First-principles data

We ran rev-vdW-DF2 on the reaction CH2CH* → CH2* + CH* on Cu(111) (remark: this method missed its lab check) and found that its activation energy (E_a) relative to the adsorbed reactant state is 1.62 eV. We ran r2SCAN+rVV10 in VASP on W_4 on monolayer h-BN (lowest-energy geometry found, no chemical reaction with the support) (remark: this method missed its lab check) and found that its average energy per atom needed to remove all atoms of the cluster from the surface to vacuum as free atoms is 3.70 eV. We ran optB88-vdW//rev-vdW-DF2 on the reaction Ru(C6H6)(tmm)(g) + 4 CH3CH2OH(g) → Ru(s) + 4 CH3CHO(g) + 5 C2H4(g) (tmm: trimethylenemethane) (remark: this method missed its lab check, putting depositions too far uphill) and found that its electronic energy change of the reaction, ΔE is 2.73 eV, its reaction free energy at 200 °C with each gas at 1 bar is -1.23 eV, its reaction free energy at 300 °C with each gas at 1 bar is -1.94 eV and its reaction free energy at 400 °C with each gas at 1 bar is -2.64 eV. When an O atom (bonded to 4 In; 3.25 Å from the defect) at an O vacancy holding one H (charge -1; as H on metal; the missing O was bonded to 4 In; nearest metals In at 1.7 Å, In at 1.9 Å, In at 2.2 Å, In at 3.1 Å and In at 3.7 Å) in amorphous In-Ga-Zn oxide (In:Ga:Zn = 10:1:1) is calculated with DFT (r2SCAN) (remark: such values missed their lab check; a learned potential made the glass; it may ionize in a larger cell; metals trap two of the electrons, and in HSE06 such forms are almost never as stable as charge +1), the NQCC C_Q for ¹⁷O is -1.95 MHz and the electric field gradient asymmetry parameter is 0.85. When the C–C complex (C_Si–C_Si) in α-quartz SiO2 (charge +1, C1 symmetry, local vibrational mode: the 2nd highest of 5) is calculated with PBEsol at r2SCAN's lattice (remark: its lab check passed, but had no case like this), the harmonic wavenumber ν̃ is 1538 cm^-1. When the band of the N-H stretch of NH bonded to two Si (one mode per cell) at the reacting site after the step N-HfCl3* + NH3 → N-HfCl2(NH2)* + HCl (earlier: HfCl4 binds at N-H and loses Cl as HCl) on β-Si3N4(0001) with 6.0 NH2 and 6.0 NH per nm² (1.5 nm² cell) is calculated with DFT-PBEsol (remark: such values missed their lab check in r2SCAN+rVV10; the product may have lower forms), the band position (harmonic approximation) is 3343 cm^-1. We ran a collision-limit estimate on ωB97M-V//PBE0-D3(BJ) on the gas-phase reaction P(SH)3 → P(SH)2 + SH (remark: not checked against measurements) and found that its log10 k_∞ (s⁻¹), upper bound, 200 °C is -10.3, its log10 k_∞ (s⁻¹), upper bound, 300 °C is -5.3 and its log10 k_∞ (s⁻¹), upper bound, 400 °C is -1.8. We ran r2SCAN-D4/SMD//B3LYP-D4 with no outer waters on the aqueous conversion of [Hg(C2H8N2)(H2O)3]²⁺ (distorted square pyramidal, singlet, ligand bound by 2 amine N) to [Hg(C2H9N2)(OH)(H2O)]²⁺ (T-shaped, singlet, ligand bound by 1 amine N, protonated at amine N) (balanced by liquid water; ligand, in any protonation state: ethylenediamine) (remark: not checked against measurements) and found that its ΔG° at 25 °C is -21.9 kJ/mol. We ran PBEsol on HSE06 geometries on interstitial H (charge -1; 2.2 Å into the amorphous Al2O3 from the interface; nearest its centre are H at 0.0 Å, Al at 1.7 Å and Al at 1.9 Å) in a stack of amorphous Al2O3 film on amorphous SiO2 (remark: atoms' shifts narrowly missed their lab check; one small model of the interface; includes a wider rearrangement of the stack) and found that its initial-state Al 2p binding energy shift due to the defect, for a single atom 1.7 Å from the defect centre is -0.54 eV, its initial-state Al 2p binding energy shift due to the defect, for a single atom 1.9 Å from the defect centre is 0.02 eV, its initial-state O 1s binding energy shift due to the defect, for a single atom 2.3 Å from the defect centre is 0.34 eV, its initial-state O 1s binding energy shift due to the defect, for a single atom 2.4 Å from the defect centre is -0.82 eV, its initial-state ΔBE(O 1s) due to the defect (single atom, 3rd highest ΔBE of 3 site types 2.5 Å from defect center) is -0.72 eV and its defect-induced O 1s core-level binding energy shift (initial-state approximation, single atom at 2.5 Å from the defect centre, 2nd highest in value of 3 groups there) is -0.56 eV. We ran DFT (r2SCAN) on an O atom (bonded to 3 In and 1 Zn; 3.89 Å from the defect) at interstitial H (charge +1; as a hydroxyl; nearest metals Zn at 2.3 Å, Zn at 2.4 Å, In at 2.6 Å, In at 2.6 Å and In at 2.8 Å) in amorphous In-Ga-Zn oxide (In:Ga:Zn = 3:1:2) (remark: not checked against measurements; a learned potential made the glass; without the cell's charged background, about 0.2 eV higher per unit of positive charge; with the core hole its sign may differ) and found that its O 1s XPS binding energy shift (initial-state approximation) referenced to the mean of all O sites in the defect-free film is 0.04 eV and its initial-state O 1s core-level binding energy shift relative to the same atom in the defect-free structure is -0.19 eV. When an O atom (bonded to 3 Co of the surface; one of 3 alike) of reacted O3 (split into 3 × O (on Co)) on Co(0001) (clean surface) (coverage = 1.19/nm2) is calculated with PBEsol ΔSCF on r2SCAN+rVV10 geometries (remark: not checked against measurements; other products may be lower), the O 1s binding energy shift relative to O bonded to O in gas-phase O3, after adding the work function of the adsorbate-free surface is -6.94 eV. We ran RPBE//rev-vdW-DF2 on the reaction CH2CH(CH)O* + O* → CH2CH(C)O* + OH* on Rh(211) (remark: not checked against measurements) and found that its ΔE_rxn (species adsorbed separately) is -0.75 eV. When the Al–H complex (Al_Hf–H_i) in monoclinic HfO2 (charge -1, spin 1/2, about C1 symmetry, nucleus: Hf with 7 O at 2.05 to 2.24 Å, 3.43 Å from the atom with the most spin) is calculated with hybrid DFT (HSE06) (remark: this charge is never the stable one), the Voronoi spin population of the atom is 0.029 electrons, the atomic s spin population ρ_s (PAW sphere) is 0.001 electrons and the d-orbital spin population in the atom's PAW sphere is 0.028 electrons. We ran transition-state theory on rev-vdW-DF2//r2SCAN+rVV10 (no better than guessing on published processes) on the initial uptake of (cyclopentadienyl)tris(dimethylamido)hafnium after the inhibitor pyrrole (100 Pa; a layer with a one-molecule gap in each cell wherever it stays) on bare copper(111) versus amorphous HfO2, OH coverage 6.7 nm⁻² (p_precursor = 10 Pa) (remark: this method missed its lab check on sticking probabilities; first steps on ideal surfaces, not a film's selectivity; one patch of a glass that a learned potential made; this approach missed its lab check on selectivity; uptake on Cu(111) is rough; uptake on HfO2 is rough) and found that its log10(R_Cu(111)/R_HfO2) for uptake at 150 °C is -1.6. When the hop of a single Ge impurity into an adjacent Al vacancy in cubic Al (Fm-3m, no. 225) (jump vector (0, 0.5, 0.5) in fractional coordinates, jump length 2.83 Å) is calculated with DFT-PBEsol (remark: not checked against measurements), the migration energy E_m is 0.41 eV. We ran a collision-limit estimate on PBE0-D3(BJ) on the gas-phase reaction Sn(NMe2)(OiPr)3 → Sn(OiPr)3 + NMe2 (remark: not checked against measurements) and found that its log10 k_∞ (s⁻¹), upper bound, 200 °C is -5.6, its log10 k_∞ (s⁻¹), upper bound, 300 °C is -1.2 and its log10 k_∞ (s⁻¹), upper bound, 400 °C is 1.9. When an O atom (bonded to 2 In and 1 Ga; 3.82 Å from the defect) at interstitial H (charge +1; as a hydroxyl; nearest metals Zn at 2.4 Å, Ga at 2.5 Å, Ga at 2.6 Å, In at 2.8 Å and In at 3.0 Å) in amorphous InGaZnO4 of low density (4.75 g/cm³) is calculated with LAK on r2SCAN geometries (remark: such values missed their lab check; a learned potential made the glass; includes a lasting rearrangement of the glass), the NQCC C_Q for ¹⁷O is 4.28 MHz. When 1T-HfS2 monolayer, free-standing, with one top-side S point vacancy and one Na atom (landing site when arriving from above, periodic 47-atom sheet) is calculated with r2SCAN+rVV10 (remark: the spin state depends on the k-mesh), the highest occupied molecular orbital (HOMO) energy with respect to the vacuum on the atom's side of the sheet is -4.52 eV and the E_LUMO − E_vac (atom side) is -4.43 eV. We ran DFT-PBEsol on the Ag–vacancy complex (Ag_Au–V_Au) in cubic Au (Fm-3m, no. 225) (minimum-energy geometry along the jump path) (remark: a rival form or path lies close; this method missed its lab check) and found that its relaxation volume ΔV_rel is -7.2 Å3. We ran r2SCAN molecular dynamics on the recoil ejection of Si from the surface of H/Si(100)-(2×1) (two H per dimer, one on each atom) (kick along the outward normal to the Si atom, which has 4 Si-Si bonds to the surface and lies 2.61 Å below the highest atom, 1.18 nm² cell at 0 K, one trajectory after a recoil of 12.36 eV) and found that its kinetic energy of Si along the surface normal at t = 55.06 fs is 2.92 eV, its kinetic energy of Si along the surface normal at t = 67.73 fs is 1.95 eV, its kinetic energy of Si along the surface normal at t = 83.13 fs is 1.14 eV, its kinetic energy of Si along the surface normal at t = 105.13 fs is 0.51 eV and its kinetic energy of Si along the surface normal at t = 140.33 fs is 0.13 eV. We ran optB88-vdW//rev-vdW-DF2 on an adlayer of atomic F on Si-terminated NbSi2(10-12) (1.53 nm² cell) (remark: not checked against measurements; the surface itself rearranges; lies above a mixture of thinner and denser layers in rev-vdW-DF2) and found that its E_f per adsorbate at 5.9 nm⁻² (average, referenced to F2(g)) is -4.04 eV. We ran DFT-PBEsol on polar orthorhombic (Pca21) Hf0.5Zr0.5O2 with Y on 12.5% of the cation sites and Ta on 12.5% of the cation sites (fully relaxed, single Hf12Zr12Y4Ta4O64 SQS) (remark: not checked against measurements) and found that its Hill bulk modulus, B_H is 201 GPa and its G_H is 102 GPa. We ran rev-vdW-DF2 on H loss from cyclo[CH(O)CHCHCHCHCH]* to the surface, giving cyclo[CCHCH(O)CHCHCH]* + H*, on Ir(111) and found that its carbon-hydrogen distance in the activated complex (bond being broken) is 1.58 Å, its magnitude of the imaginary frequency at the transition state in the rigid-slab approximation is 914 cm^-1, its net charge on the adsorbate at the saddle point (Bader partitioning) is -0.56 e and its ZPE correction to the forward barrier is -0.19 eV. We ran CCSD(T)//ωB97X-D3(BJ) on dissociative electron attachment to gas-phase RuOCl2 yielding RuCl2⁻ + O (remark: not checked against measurements; some of this molecule's thresholds have a large triples correction; a ground state's spin is unsure; spin-contaminated) and found that its 0 K thermochemical threshold energy is 1.72 eV.